DFT results

stishovite (SiO2) was studied in LDA (remark: doubtful: it includes the strain energy of another functional's geometry), where its energy relative to the P1 phase equals -72.15 meV atom⁻¹.